β-Si3N4(0001) (NH2: 6.0 nm⁻², NH: 6.0 nm⁻²), band of the rock of CH3 bonded to Si (the higher in wavenumber of 2 such; 2 modes per cell) at the reacting site after the step N-H* + SiMe3(NMe2) → N-SiMe2(NMe2)* + CH4, computational cell 1.5 nm² in area by r2SCAN+rVV10 (remark: such values missed their lab check in r2SCAN+rVV10; the product may have lower forms) => intensity-weighted harmonic frequency ΣI_iω_i/ΣI_i 850 cm^-1, harmonic frequency with H replaced by D 753 cm^-1